Computed values

NaHgRhF6 (P-31c) | r2SCAN shifted to the HSE06 gap | refractive index n (λ → ∞) 1.70 | clamped-ion dielectric permittivity ε(∞) 2.90 | n at 589 nm 1.75 | Δn (long-wavelength limit) 0.016 | Δn at 589 nm 0.014 | Abbe number 18
CuCrW2O8 (No. 15) | r2SCAN+U shifted to the HSE06 gap | refractive index n (λ → ∞) 2.76 | clamped-ion dielectric permittivity ε(∞) 7.61 | n at 589 nm 3.53 | Δn (long-wavelength limit) 0.296 | Δn at 589 nm 0.824 | direct absorption onset at α = 1 μm⁻¹ 1.76 eV